DFT results

FeNiPd [I4mm], (100) facet, 5.2 Å thick
functional: GGA-PBEsol
work function: 4.6 eV

PdTa [P4/nmm], W_Ta, on 1 of 16 sublattice sites
functional: LDA
remark: doubtful: it includes the strain energy of another functional's geometry
substitution energy: 1.1 eV

GaInS₂ [P2₁/m]
functional: r2SCAN+rVV10
volume: 27 Å³ per atom

perovskite calcium ferrate(IV) [Pnma], (100) facet, 5.3 Å thick
functional: r2SCAN+rVV10
electron affinity: 5.4 eV

NbTaTe₈ [P422]
functional: optB86b-vdW
volume: 29 Å³ per atom

Cl₂CrO₂Tl [Pmm2], 2D slab, 1-layer slab
functional: r²SCAN
net magnetic moment: 0.5 μB per atom

Ag₂CrCs₂Te₄ [C2/m]
functional: HSE12s
net magnetic moment: 0.3 μB per atom

Al₃In₅Sb₈ [Pm], neutral V_Sb (site 5 of 8), 32-atom host supercell, chemical potentials taken from the elemental phases
functional: r2SCAN+SOC
remark: doubtful: it includes the strain energy of another functional's geometry
formation energy: 2.6 eV